[HSE06] α-quartz O2Si in P3221, No. 154, Zr_Si-B_Si complex, most favourable atomic arrangement for each defect charge (remark: the supercell may bias an open shell's anisotropy; it may have changed its form; not checked against measurements): defect level E(0/-1) − E_v, (001) biaxial strain of +2% = 1.985 eV
[r²SCAN] amorphous mixed oxide of indium, gallium and zinc in the atomic proportions 1:1:4, Zn atom (with a share of the trapped electrons; neighbours O at 2.04, 2.05 and 2.11 Å; nearest metal Zn at 2.58 Å; 1.67 Å from the defect) at an O vacancy (charge 0; the missing O was bonded to 3 Zn; nearest metals Zn at 1.6 Å, Zn at 1.7 Å, Zn at 2.1 Å, Zn at 3.0 Å and Zn at 3.0 Å) (remark: such values missed their lab check; a learned potential made the glass): zinc-67 quadrupolar coupling C_Q = -9.7 MHz, asymmetry parameter η of the electric field gradient tensor = 0.34
[optB88-vdW on rev-vdW-DF2 geometries] clean iridium (111) surface, ordered monolayer of the carboxylic acid C7H5F9O2 (R-COOH → RCOO* + ½ H2, R = 1H,1H,2H,2H-perfluorohexyl) (remark: this kind of calculation missed its lab check): coverage Γ of lowest E per molecule (tested at 2.24, 2.62 and 3.14) = 3.14 molecules/nm²
[LAK on r²SCAN geometries] GaP:C (F-43m, N_C = 3.9×10²⁰ cm⁻³, 1.56% of P sites), periodic dopants in charge state q = 0, undoped lattice parameters from r2SCAN, w/o SOC (remark: not checked against measurements): doping-induced valence band edge shift (aligned at the host cores) = 0.030 eV, Bloch character retained by the valence band edge = 99 %, proportion of the VBM wavefunction residing on C = 1.5 %, ΔE_C on doping (host-core aligned) = 0.027 eV, spectral weight retained by the conduction band edge = 99 %, percentage contribution of carbon to the conduction band minimum (CBM) = 0.2 %
[r²SCAN with semicore states] amorphous In-Ga-Zn oxide (In:Ga:Zn = 3:2:1), O atom (bonded to 2 In, 1 Ga and 1 Zn at 1.89 to 2.28 Å), defect-free, quenched sample 5 (remark: such values missed their lab check; a learned potential made the glass): ¹⁷O C_Q = -2.56 MHz
[optB88-vdW//rev-vdW-DF2] the reaction HI* → H* + I* on Ru(0001) precovered with 2.9 PF3 per nm², 1.02 nm² cell (remark: the same calculation in rev-vdW-DF2 missed its lab check on clean surfaces' barriers; any barrier to entering the layer is left out; the saddle is mainly another motion than the bond's breaking): E_TS − E(gas-phase reactant) = -0.95 eV
[r²SCAN+rVV10] wurtzite GaN with Mg on 4.17% of the cation sites and Ta on 2.08% of the cation sites, stress-free, one quasi-random Ga45Mg2TaN48 cell, uniform polarization reversal through the layered hexagonal structure (remark: not checked against measurements): activation barrier for ferroelectric switching = 432.3 meV per formula unit, E_reversed − E_initial (dopants fixed in place) = 0.4 meV per formula unit, c-axis spontaneous polarization, half the polarization change on switching = 132.5 μC/cm2
[r²SCAN+rVV10] monoclinic (P21/c) Hf0.5Zr0.5O2 with Ta on 12.5% of cation sites and N on 6.25% of anion sites, cell and ions relaxed to zero stress, single Hf14Zr14Ta4O60N4 SQS cell: average clamped static dielectric constant = 19.8, smallest principal component of the clamped static dielectric tensor = 16.2, intermediate principal value of the clamped static dielectric tensor = 21.3, largest principal low-frequency dielectric constant, clamped (fixed strain) = 21.9
[DD-PBE0 on HSE06 geometries] monoclinic O2Zr in P21/c, No. 14, v_O-Ga_Zr complex, charge 0, spin 1/2, on the O site with 3 Zr at a mean 2.09 Å, about C1 symmetry, nucleus: Zr with 6 O at 2.04 to 2.26 Å, with the most spin (remark: this charge is never the stable one): Voronoi spin population of the atom = 0.291 electrons
[r²SCAN] HfB2 in P6/mmm, AlB2-type structure, in shear on (0001) along [2-1-10], other stresses relaxed: strain normal to the shear plane at 21% shear strain = 5.7 %, strain normal to the shear plane at 24.5% shear strain = 7.5 %, strain normal to the shear plane at 28% shear strain = 9.4 %, strain normal to the shear plane at 31.5% shear strain = 11.4 %, strain normal to the shear plane at 35% shear strain = 13.3 %
[RPBE//rev-vdW-DF2] Al(N(CH3)2)Br2* → AlBr2* + N(CH3)2* on the Al-terminated D0_23-ZrAl3(110) surface: forward activation barrier from the adsorbed reactant = 0.67 eV, E_TS − E(gas-phase reactant) = -0.85 eV
[r²SCAN+rVV10] wurtzite-phase AlN in which 2.08% of the anions are replaced by carbon and 2.08% by oxygen, free of stress, Al48CN46O per cell, easiest unconstrained route found for 180° polarization switching in 48 formula units: V/N_cation at the transition state = 21.20 Å³, axial ratio c/a at the transition state = 1.615, calculated energy band gap (at the transition state) = 4.27 eV
[ωB97M-V//ωB97X-D3(BJ)] gas-phase reaction Hf(CH3O)(MeCp)2(CH3) + SiH3NHSiH3 → Hf(N(SiH3)2)(CH3O)(MeCp)2 + CH4, second reactant: a molecular model of an imide bridge; surface modeled: silicon nitride (remark: not checked against measurements): enthalpy barrier at 298 K with respect to the free reactants on the singlet potential energy surface = 70.7 kJ mol⁻¹
[r²SCAN on HSE06 geometries] diamond cubic Si in Fd-3m, In on Si's site next to interstitial Ni, charge 0, spin 1/2, about Cs symmetry, nucleus: Ni with 5 Si at 2.27 to 2.37 Å and 1 In at 2.53 Å, part of the defect and with the most spin: Voronoi spin population of the atom = 0.241 electrons
[PBEsol] a-InGaZnO4 with 6.9 surface OH sites per nm², band of the Ga-O stretch of OH bonded to Ga (one mode per cell) at the reacting site before the step O-AlCl2* + H2O → O-AlCl(OH)* + HCl (earlier: AlCl3 monomer binds at O-H and loses Cl as HCl), lateral cell size 1.2 nm² (remark: one small patch, and a learned potential made the glass): avg. bond length (stretching bonds) = 1.823 Å
[ωB97X-D3(BJ)] gaseous Ru(Si(OH)3)Cp(CO)2: permanent dipole moment = 2.24 D
[ωB97M-V/C-PCM//B3LYP-D4] the aqueous cleavage of the Ge-Si bond of GeH(SiH3)(OH)-SiH3 (a cluster model of SiGe) by F⁻ with NH4⁺, 3 further explicit waters, etchant at 1 mol/L, its parts already together, direct path with no adduct (remark: this method missed its lab check; no saddle was found, so a constrained structure stands in for it): free energy ΔG at 25 °C of the first activated complex, in which Ge-F forms as Ge-Si breaks, taking the separated reactants as zero = 131.3 kJ mol⁻¹
[rev-vdW-DF2//r²SCAN+rVV10] otherwise bare InAs(110), reaction AsH2C(CH3)3(g) + CH3* → AsHC(CH3)3* + CH4(g) (exchange with a surface group; the molecule's H atom bonds to the surface group's C atom, and the rest of the molecule stays on the surface) at a surface In atom, next to an H-covered As atom, in-plane cell area 1.57 nm² (remark: not checked against measurements): activation energy from the adsorbed state = 1.03 eV, E_TS relative to separated reactants = 0.21 eV, barrier for the back reaction of the adsorbed products = 1.48 eV
[HSE06 ΔSCF] nitrided SiO2 film on the polar 4H-SiC surfaces, O atom (bonded to 2 Si at 1.64 to 1.65 Å with an angle of 133°; 1.5 Å from the defect's centre; 0.9 Å into the amorphous SiO2 from the interface at the Si face (0001) of 4H-SiC) at an O vacancy with added H (charge -1; 1.6 Å into the amorphous SiO2 from the interface at the Si face (0001) of 4H-SiC) in a stack (remark: atoms' shifts narrowly missed their lab check; one small model of the interface; a lower structure may be missing): O 1s core-electron binding energy shift (ΔCEBE), zeroed at the interior average of the amorphous SiO2 film without the defect = -1.32 eV
[r²SCAN + T-matrix and Boltzmann transport] monoclinic Ga2O3, Sr_Ga, direction-averaged, octahedral Ga position, defect charge -1, N_defect = 1 x 10^20 cm^-3, carrier scattering of phonons omitted (remark: this method missed its lab check on dopants that give free carriers): lattice thermal conductivity κ_L at 300 K in the mass-only approximation for defect scattering = 18.6 W m⁻¹ K⁻¹
[rev-vdW-DF2] atomic S on the stepped (321) facet of Mo, 1.8 S atoms per nm², energetically preferred site: lowest of the three vibrational frequencies of S (host atoms fixed) = 150 cm-1, median of the three sulfur vibration frequencies in the rigid-lattice approximation = 243 cm-1, S vibrational frequency (highest of three modes, frozen lattice) = 273 cm-1
[LDA] bilayer of boron phosphide on MoSSe (S-Mo-Se from the bottom) sliding from AbA Ba to AbA Cb stacking, atomic planes listed from the bottom, A/B/C for anions, layers strained to share one in-plane unit cell (remark: not checked against measurements): peak interlayer shear stress (out of AbA Cb stacking) = 603 MPa
[LAK on r²SCAN geometries] amorphous mixed oxide of indium, gallium and zinc in the atomic proportions 2:1:3, O atom (bonded to 1 In and 3 Zn at 1.89 to 2.11 Å), no defects, quench #4 (remark: such values missed their lab check; a learned potential made the glass): ¹⁷O C_Q = 2.20 MHz
[HSE06] Si dangling bond (backed by two N and one O) with added S near the interface of SiO2 on Si3N4, distance from interface 2 into the amorphous Si3N4: 0.7 Å (remark: one site in one model; shallow levels aren't counted; a lower structure may be missing): preferred charge state for a Fermi level at the valence band top of amorphous Si3N4 = 0.00 e, stable charge state with the Fermi level at the conduction band minimum of a-Si3N4 = -1 e